1. HfNbS2Te2 in P2/m, No. 10, atomically thin sheet, 1 layer: r²SCAN (remark: doubtful: it includes the strain energy of another functional's geometry) E_f -1.08 eV/atom